With PET-OMAD-S (machine-learned potential), we obtain for TaWGeSi3 (P4mm, No. 99) an arithmetic mean of the Voigt and Reuss shear moduli of 137.2 GPa, an isotropic Young's modulus in the Voigt–Reuss–Hill (VRH) scheme of 330.9 GPa, an elastic stiffness c11 of 310.1 GPa, an elastic stiffness c12 of 132.2 GPa, an elastic stiffness c13 of 101.4 GPa and an elastic stiffness c33 of 406.0 GPa.
With DFT-PBEsol, we obtain for Ba2AuN (R-3m) an arithmetic mean of the Voigt and Reuss shear moduli of 18.66 GPa, an isotropic Young's modulus in the Voigt–Reuss–Hill (VRH) scheme of 48.84 GPa, an elastic stiffness c11 of 61.53 GPa, an elastic stiffness c12 of 30.22 GPa and an elastic stiffness c13 of 30.47 GPa.
Calculations on Sr2Ni2Ru2SiGe3 (C2, No. 5) with PET-OMat-S (machine-learned potential) yield an arithmetic mean of the Voigt and Reuss shear moduli of 48.63 GPa, an isotropic Young's modulus in the Voigt–Reuss–Hill (VRH) scheme of 120.3 GPa, a highest phonon frequency at q = 0 for the cell used in the calculation of 396.8 cm⁻¹, a mixing enthalpy with respect to I-4m2 SrNiRuGe2 and I-4m2 SrNiRuSi2 of -0.409 meV/atom, a ν (Hill average) of 0.237 and a longitudinal wave velocity of the polycrystalline aggregate of 4.612 km/s.
With DFT-PBEsol, we obtain for LaAu4Sb (F-43m, No. 216) an arithmetic mean of the Voigt and Reuss shear moduli of 14.59 GPa, an isotropic Young's modulus in the Voigt–Reuss–Hill (VRH) scheme of 42.02 GPa, an elastic stiffness c11 of 135.2 GPa, an elastic stiffness c12 of 108.2 GPa, an elastic stiffness c44 of 15.36 GPa and a direction-averaged ω_p of 1.905 eV.
In experiments on Pd4Si (amorphous), the shear modulus is 35 GPa, the Young's modulus is 87.9 GPa (298 K, pulse-echo) and the Poisson's ratio is 0.416 (293 K). With PET-MAD-S 1.6 (machine-learned potential), we obtain for Pd4Si (Cmmm, No. 65) an arithmetic mean of the Voigt and Reuss shear moduli of 52.30 GPa, an isotropic Young's modulus in the Voigt–Reuss–Hill (VRH) scheme of 140.9 GPa, a ν (Hill average) of 0.347, a longitudinal wave velocity of the polycrystalline aggregate of 4.747 km/s, an isotropic aggregate V_S of 2.296 km/s and a Debye temperature (elastic) of 310.2 K.
Calculations on K4AuCl3 (Pm-3m, No. 221) with BEEF-vdW yield an arithmetic mean of the Voigt and Reuss shear moduli of 8.05 GPa, an isotropic Young's modulus in the Voigt–Reuss–Hill (VRH) scheme of 20.42 GPa, an elastic stiffness c11 of 33.68 GPa, an elastic stiffness c12 of 5.15 GPa, an elastic stiffness c44 of 5.38 GPa and a ν (Hill average) of 0.268.
With DFT-r2SCAN, we obtain for GeSi7 (Cmm2) an arithmetic mean of the Voigt and Reuss shear moduli of 50.75 GPa, an isotropic Young's modulus in the Voigt–Reuss–Hill (VRH) scheme of 127.3 GPa, a ν (Hill average) of 0.254, a Vickers hardness predicted by an empirical model of 7.663 GPa and a longitudinal wave velocity of the polycrystalline aggregate of 7.704 km/s.
As measured, CaF2 (Fm-3m) has a Young's modulus of 110 GPa and a Poisson's ratio of 0.283 (polycrystal, 298 K, Hill average computed from single-crystal elastic constants). As measured, CaF2 (phase not stated) has a shear modulus of 43.9 GPa (polycrystal, 195 K, Hill average computed from single-crystal elastic constants). Calculations on calcium fluoride (P42/mnm, No. 136) with DFT-PBEsol yield an arithmetic mean of the Voigt and Reuss shear moduli of 23.78 GPa, an isotropic Young's modulus in the Voigt–Reuss–Hill (VRH) scheme of 64.04 GPa, an E − E_fluorite of 64.20 meV/atom and a ν (Hill average) of 0.347.